Calculated properties

| Compound | Case | Method | Result |
|---|---|---|---|
| gas-phase SiH4 oxidative addition to the (acac)Cu fragment giving (acac)CuH(SiH3) | acac: acetylacetonate | ωB97X-D3(BJ) | Hirshfeld charge of Cu in the first reactant 0.41 e; length of the reacting Si–H bond in the second reactant 1.48 angstrom; second-reactant Mayer bond order for the Si–H bond that undergoes reaction 0.96; Hirshfeld partial charge on the Si atom of the second reactant 0.29 e |
| gas-phase oxidative addition Cu(hfac) + N2H4 → Cu(hfac)(NH2)2 | hfac: hexafluoroacetylacetonate | ωB97X-D3(BJ) | Hirshfeld charge of Cu in the first reactant 0.47 e; length of the N-N bond of the second reactant that undergoes reaction 1.42 angstrom; N-N Mayer bond order (reacting bond, second reactant) 1.08; Hirshfeld stockholder charge on the N atom where the second reactant reacts -0.23 e |